First-principles data

* ordered W$_{0.5}$Mo$_{0.5}$N in P3m1, No. 156: PET-OMAD-S (machine-learned potential) (remark: without LO-TO splitting) highest zone-center phonon frequency 743 cm⁻¹
* WSe$_2$ (tungsten(IV) selenide), two-dimensional crystal: DFT (PBEsol) ionization potential 5.14 eV